Calculations on an oxygen interstitial in MoSi2 (space group I4/mmm) (P_H2O = P_H2 = 1 bar, solid solution only, compounds not considered) with PBEsol on rescaled r²SCAN geometries (remark: not checked against measurements) yield a base-10 logarithm of the solid solubility of oxygen at 100 °C in atoms per matrix atom of -47.9, a base-10 logarithm of the solid solubility of oxygen at 400 °C in atoms per matrix atom of -27.5 and a base-10 logarithm of the solid solubility of oxygen at 800 °C in atoms per matrix atom of -17.9.